We ran r²SCAN+SOC on Ac2SH4 (R-3m) (remark: doubtful) and found that its m_e* is 0.69 m₀.
When ZrV2O4 (Imma) is calculated with DFT (PBEsol) (remark: doubtful), the m_e* is 0.46 m₀.